When CrTaC₂ in P4/mmm, No. 123 is calculated with DFT-PBE, the net magnetic moment is 0.57 μB per atom.

We ran DFT-r2SCAN on an atomically thin sheet of TiPtSe₂Te₂ (uniaxial ε = +1% along the shortest lattice translation) and found that its density of states within about 0.2 eV of the Fermi level is 0.200 states/eV per atom, its energy relative to the unstrained cell is 0.554 meV/atom and its uniaxial stress, positive in tension is 0.597 N/m.

When HfSiO₄ in P2₁, No. 4 is calculated with DFT-r2SCAN, the mean electron effective mass is 0.64 electron masses.

We ran DFT-PBE on Na₂Si₂O₅ in Ccc2, No. 37 (under biaxial strain of +0.5% in the (001) plane) and found that its theoretical smallest direct gap is 4.431 eV.

We ran DFT-r2SCAN on a sheet of Nb2S3Se (on the lattice of Mo2S3Se) and found that its density of states within about 0.2 eV of the Fermi level is 0.792 states/eV per atom.

We ran PBE+D3(BJ) on WMoSe4 in P-6m2 (+2% biaxial strain in the (0001) plane) (remark: without LO-TO splitting) and found that its highest zone-center phonon frequency is 343 cm⁻¹.

We ran GFN1-xTB (tight binding) on GeSi₅ in I4̄m2, No. 119 and found that its theoretical smallest direct gap is 0.481 eV.

When BaSr2Hf3O9 in P4/mmm is calculated with SevenNet-l3i5 (machine-learned potential), the formation energy is -3.37 eV per atom.

When ZnHfO3 in R3c is calculated with DFT-PBE, the theoretical smallest direct gap is 3.406 eV.

We ran PET-OMat-S (machine-learned potential) on TiBiFe₂O₆ in R3, No. 146 (under an applied pressure of 3 GPa) and found that its volume is 11.9 Å³ per atom.

When Mg₃ZnO₄ in R3̄m, No. 166 (-3% equibiaxial strain in (0001), other strain components zero) is calculated with DFT-PBE, the mean distance to the nearest neighbour is 2.083 Å, the shortest distance from O to its first shell of neighbours is 2.070 Å and the longest distance from O to its first shell of neighbours is 2.129 Å.

We ran DFT-PBE on BaAl₂ZrO₆ in I4̄2m, No. 121 and found that its hole mass (harmonic mean over directions) is 1.021 m_e.

We ran DFT (LDA) on PbBr₂ in P6₃mc, No. 186 and found that its theoretical smallest direct gap is 2.294 eV. When PbBr2 (Pnma) is measured, the band gap is 4.23 eV (from exciton spectrum).

When trigonal Te in P3121 is calculated with PBEsol+D3, the bulk modulus is 48 GPa. Measurements on Te (P3121) find a bulk modulus of 23 GPa (298 K).

When Mg2Zn3O5 in R3m is calculated with rigid-ion Morse (force field), the bulk modulus is 139 GPa.

We ran DFT-PBE on Ti₂NiCu in P2₁/m, No. 11 ([001] axis strained uniaxially by +1.5%) and found that its density of states within about 0.2 eV of the Fermi level is 0.661 states/eV per atom.

We ran DFT-r2SCAN on AgCo3 in Pm-3m (on the lattice of RhCo3) and found that its net magnetic moment is 1.42 μB per atom.

We ran DFT-PBE on an atomically thin sheet of Ba₃SO₆ and found that its electron affinity is 1.38 eV.

When CuPt-ordered InGaSb2 in R3m (-0.8% biaxial strain in the (0001) plane) is calculated with DFT-PBE (remark: without LO-TO splitting), the highest zone-center phonon frequency is 201 cm⁻¹.

When BaAlBO3F2 in P-62c (-1% biaxial strain in the (0001) plane) is calculated with PET-OMAD-S (machine-learned potential), the energy relative to the unstrained cell is 1.477 meV/atom and the mean in-plane stress, positive in tension is -2.034 GPa.

When 2H-WSe2 in P63/mmc (+3.6% biaxial strain in the (0001) plane) is calculated with r²SCAN+rVV10, the energy relative to the unstrained cell is 36.75 meV/atom and the mean in-plane stress, positive in tension is 7.569 GPa.

We ran HSE06@PBE on Cd₂SeTe in Pmc2₁, No. 26 and found that its theoretical smallest direct gap is 1.346 eV.

When an atomically thin sheet of MoSSe (both in-plane lattice constants changed by +1.5%) is calculated with DFT-r2SCAN, the mean distance to the nearest neighbour is 2.456 Å, the height between the outermost atoms is 3.346 Å, the shortest distance from Se to its first shell of neighbours is 2.531 Å and the longest distance from Se to its first shell of neighbours is 2.548 Å.

We ran SevenNet-l3i5 (machine-learned potential) on CsLi3O2 in P-3m1 and found that its formation energy is -1.34 eV per atom.